DFT results

Crystal, Space group, Case, Functional, Computed least direct gap [eV]
PaLuO₄, "I4₁/amd, No. 141", without spin polarization, r²SCAN, 3.04